Q: What does r2SCAN meta-GGA give for ordered AgSn$_{0.5}$Ge$_{0.5}$S$_{2}$ [Pmn2$_{1}$]?
A: The average Bader volume of Ag is 21.7 Å³, the average Bader volume of Sn is 24.9 Å³, the average Bader volume of Ge is 13.2 Å³ and the average Bader volume of S is 26.4 Å³.

Q: What does r2SCAN meta-GGA give for Sr$_{2}$AgGe$_{2}$ [C2/m]?
A: The average Bader volume of Sr is 20.6 Å³, the average Bader volume of Ag is 27.0 Å³ and the average Bader volume of Ge is 32.7 Å³.

Task: estimate the r2SCAN meta-GGA result for Er$_{6}$Co$_{2}$Ga [Immm].
Answer: average Bader volume of Er 21.3 Å³, average Bader volume of Co 23.3 Å³ and average Bader volume of Ga 35.2 Å³

Q: What does r2SCAN meta-GGA give for Ca$_{2}$PaN$_{3}$ [Immm]?
A: The average Bader volume of Ca is 12.2 Å³, the average Bader volume of Pa is 17.1 Å³ and the average Bader volume of N is 16.5 Å³.

Q: What does r²SCAN+U give for NiGaRhO$_{4}$ [P4$_{1}$22]?
A: The average Bader volume of Ni is 8.3 Å³, the average Bader volume of Ga is 9.1 Å³, the average Bader volume of Rh is 11.3 Å³ and the average Bader volume of O is 11.1 Å³.

Task: estimate the r²SCAN+U result for Cs$_{2}$Cu$_{3}$SnF$_{12}$ [P2$_{1}$/c].
Answer: average Bader volume of Cs 37.5 Å³, average Bader volume of Cu 9.2 Å³, average Bader volume of Sn 9.3 Å³ and average Bader volume of F 15.0 Å³

Task: estimate the r2SCAN meta-GGA result for BaSr3Sn2 [Pmc21].
Answer: average Bader volume of Ba 34.0 Å³, average Bader volume of Sr 24.6 Å³ and average Bader volume of Sn 66.1 Å³

Q: What does r²SCAN+rVV10 give for KYTeSe [R3m]?
A: The average Bader volume of K is 21.7 Å³, the average Bader volume of Y is 16.0 Å³, the average Bader volume of Te is 47.9 Å³ and the average Bader volume of Se is 40.9 Å³.

Task: estimate the r2SCAN meta-GGA result for Y$_{3}$TaRu$_{4}$ [P4/mmm].
Answer: average Bader volume of Y 14.1 Å³, average Bader volume of Ta 14.2 Å³ and average Bader volume of Ru 22.8 Å³

Q: What does r²SCAN+U give for CuO [I4/m]?
A: The average Bader volume of Cu is 11.1 Å³ and the average Bader volume of O is 11.8 Å³.

Task: estimate the r2SCAN meta-GGA result for Sc5Rh4Ga [P4/mmm].
Answer: average Bader volume of Sc 10.4 Å³, average Bader volume of Rh 23.5 Å³ and average Bader volume of Ga 23.6 Å³

Task: estimate the r2SCAN meta-GGA result for K$_{5}$AlW$_{6}$O$_{22}$ [C2].
Answer: average Bader volume of K 20.4 Å³, average Bader volume of Al 3.6 Å³, average Bader volume of W 9.7 Å³ and average Bader volume of O 16.3 Å³